Computed values

| crystal | space group | case | theory | remark | result |
|---|---|---|---|---|---|
| monoclinic hafnium oxide | - | Sn$_{\mathrm{Hf}}$–N$_{\mathrm{i}}$ center, lowest formation energy configuration for each q | r2SCAN meta-GGA | not checked against measurements | lowest principal value of the elastic dipole (positive if it expands the crystal) (charge -1, Fermi level at the valence band top) 0.7 eV; middle principal value of the elastic dipole (positive if it expands the crystal) (charge -1, Fermi level at the valence band top) 7.8 eV; highest principal value of the elastic dipole (positive if it expands the crystal) (charge -1, Fermi level at the valence band top) 11.2 eV |
| orthorhombic zirconium disilicide (ZrSi$_2$) | Cmcm | Mg$_{\mathrm{Zr}}$ defect, chemical potentials bounded by the elemental phases or spontaneous vacancy formation, competing compounds not considered | PBEsol on r2SCAN geometries | not checked against measurements | solution energy (Zr-rich, Mg from bulk Mg) 2.91 eV; solution energy (Si-rich, Mg from bulk Mg) 0.63 eV |